| Formula | Symmetry | Case | Functional | Mean Fermi velocity vF [×10⁵ m/s] |
|---|---|---|---|---|
| SrCd2Ge2 | I4/mmm | r2SCAN structure | r2SCAN + SOC | 6.34 |